First-principles data

## V4NiCuO12 (space group C2, monoclinic)
r2SCAN+U results
E_f: -2.04 eV per atom

## Bi3CmRu4O14 (space group R-3m)
r2SCAN meta-GGA results
E_f: -1.49 eV per atom

## C14H28CdN2O12S2 (space group P-1, triclinic)
r2SCAN+rVV10 results
E_f: -0.60 eV per atom

## NaHg2IO6 (space group R-3)
r2SCAN meta-GGA results
E_f: -0.65 eV per atom

## Ga3Cu2Zr (space group Cmmm, orthorhombic)
r2SCAN meta-GGA results
E_f: -0.29 eV per atom

## Al2CuRh (space group P4/mmm, tetragonal)
r2SCAN meta-GGA results
E_f: -0.69 eV per atom

## Ga5CoSc3 (space group Amm2, orthorhombic)
r2SCAN meta-GGA results
E_f: -0.60 eV per atom

## LiCl3 (space group P21/m)
r2SCAN+rVV10 results
E_f: -1.11 eV per atom